First-principles data

- N on O's site in amorphous In-Zn oxide (In:Zn = 1:1), at an O site originally bonded to Zn at 1.87 Å, Zn at 1.95 Å, In at 2.03 Å: r2SCAN (remark: a learned potential made the glass; not checked against measurements, and a related check on crystals missed; one site in one model) reaction energy for filling the oxygen vacancy with ½N2 (charge state 0 → -1, Fermi level at the CBM, negative if favorable) 1.60 eV, reaction energy for filling the oxygen vacancy with ½N2 (charge state +2 → -1, Fermi level at the CBM, negative if favorable) 1.89 eV
- GaN (gallium nitride), Ru interstitial defect (Ru_i), net spin 1 μB at charge +1 and 0 μB at charge 0, in a metastable form at charge 0: r2SCAN (remark: one charge is never the lowest (negative U); one charge would lose its carrier to a band; such values missed their lab check) reorganisation energy λ for q = +1, starting at the q = 0 equilibrium geometry 1.15 eV, Huang-Rhys parameter for charge state +1, from the relaxed geometry of charge state 0 57, effective phonon frequency ħΩ for charge state +1 in the +1/0 configuration coordinate diagram 18 meV, effective phonon frequency ħΩ for charge state 0 in the +1/0 configuration coordinate diagram 17 meV, luminescence band width at 0 K for capture of a hole by the defect with charge 0 0.35 eV
- an antiparallel bilayer of PtS2 in AbC AcB stacking, sites lettered from the bottom, anions in capitals, doped by two symmetric gates, carriers at 300 K, atoms held fixed: r²SCAN+rVV10 (remark: not checked against measurements; rough if the carriers fill a light pocket) height of the Fermi level above the top of the valence band at 3×10¹³ holes per square centimeter 25 meV, height of the Fermi level above the top of the valence band at 1×10¹³ holes per square centimeter 58 meV, height of the Fermi level above the top of the valence band at 0.3×10¹³ holes per square centimeter 90 meV, Fermi energy measured from the conduction band edge at a sheet electron density of 0.3×10¹³ cm⁻² -66 meV, Fermi energy measured from the conduction band edge at a sheet electron density of 1×10¹³ cm⁻² -32 meV, Fermi energy measured from the conduction band edge at a sheet electron density of 3×10¹³ cm⁻² 5 meV
- rock salt-type Al0.67Sc0.33N:Y (16.7% of cations), stress-free, one quasi-random Al24Sc16Y8N48 cell: r2SCAN (remark: not checked against measurements) a-axis length 4.392 Å
- gas-phase reaction Cr(dmamp)3 → Cr(dmamp)2 + dmamp, dmamp: 1-dimethylamino-2-methyl-2-propoxo: a collision-limit estimate on ωB97M-V//PBE0-D3(BJ) (remark: not checked against measurements) log10 of the upper-bound first-order rate constant (s⁻¹) in the high-pressure limit at 200 °C -9.6, log10 of the upper-bound first-order rate constant (s⁻¹) in the high-pressure limit at 300 °C -3.9, log10 of the upper-bound first-order rate constant (s⁻¹) in the high-pressure limit at 400 °C 0.0
- gas-phase dissociation C3H8⁺ → nPr + H⁺, parent molecule: propane: ωB97M-V//ωB97X-D3(BJ) (remark: not checked against measurements) fragmentation energy at 0 K 7.05 eV
- bare alpha-Al2O3 (0001), F atom (in C5HF6O2; bonded to C; one of 6 alike) of reacted hexafluoroacetylacetone (enol) (split into C5HF6O2 (on Al) and H (on O)), coverage 0.73 per nm²: PBEsol ΔSCF on r²SCAN+rVV10 geometries (remark: its lab check passed, but had no case like this; other products may be lower) F 1s core-electron binding energy (CEBE) from the adsorbate-free substrate's vacuum level on a scale anchored to one measured line 693.72 eV
- gas-phase reaction GeCl3(NiPr2) → GeCl3 + NiPr2: a collision-limit estimate on ωB97M-V//PBE0-D3(BJ) (remark: not checked against measurements) log10 of the upper-bound first-order rate constant (s⁻¹) in the high-pressure limit at 200 °C -12.1, log10 of the upper-bound first-order rate constant (s⁻¹) in the high-pressure limit at 300 °C -6.5, log10 of the upper-bound first-order rate constant (s⁻¹) in the high-pressure limit at 400 °C -2.6
- gaseous Si(nPr)F3, name: trifluoro(propyl)silane: ωB97X-D3(BJ) Hirshfeld charge of the silicon atom 0.58 e, Hirshfeld charge on the propyl ligand 0.00 e, Hirshfeld atomic charge of each F -0.19 e
- dried amorphous SiO2, with strained, exposed Si and 1.4 free OH per nm², Hf atom (bonded to 4 N, and to O of the surface) of intact adsorbed Hf(NEtMe)4, coverage 0.69 per nm²: r²SCAN ΔSCF on r²SCAN+rVV10 geometries (remark: not checked against measurements; one small patch, and a learned potential made the glass; the surface is metastable, as it has a lower form; at best metastable, as a reacted form is lower; less sure for a transition metal in a compound) Hf 4f7/2 binding energy shift relative to Hf bonded to 4 N in gas-phase Hf(NEtMe)4 1.44 eV, initial-state part of the Hf 4f7/2 shift (relative to Hf bonded to 4 N in gaseous Hf(NEtMe)4) 2.08 eV, final-state (screening) part of the Hf 4f7/2 shift (relative to Hf bonded to 4 N in gaseous Hf(NEtMe)4) -0.64 eV
- anatase TiO2 with 2 Y for Ti and 2 F for O in 8 formula units, lowest arrangement found, stress-free, space group P-1, the ideal anatase cell's axes a ≤ b: PBEsol on r²SCAN+rVV10 geometries (remark: this method missed its lab check; the anatase cell is partly reconstructed) aa component of the electronic dielectric tensor 5.09, high-frequency dielectric constant along b 5.65, c-axis electronic dielectric constant 5.34
- reaction IrCl3(OH)(g) → IrCl2(OH)(g) + Cl(g): B2GP-PLYP-D3(BJ)//ωB97X-D3(BJ) (remark: not checked against measurements; a ground state's spin is unsure) bond dissociation energy (BDE) at 0 K 2.33 eV